Within HSE06 hybrid DFT, a (100)-oriented slab of MgLaY (~8 Å thick, outermost Mg replaced by Zn) is found to have a calculated energy gap of 0.00 eV.
A (1 0 0) slab of Zr3Nb2N5 (C2/m, monoclinic) (4.6 Å thick film) was studied in r2SCAN+D3(BJ)-ATM+SOC, where its calculated energy gap equals 0.00 eV.
Within r2SCAN meta-GGA, the (10-10) surface of FeCo3 (P-3m1) (4.2 Å film) is found to have a calculated energy gap of 0.00 eV.
The (100) surface of In3GaAs2Sb2 (C2/m) (6.7 Å film) was studied in DFT (PBEsol), where its calculated energy gap equals 0.00 eV.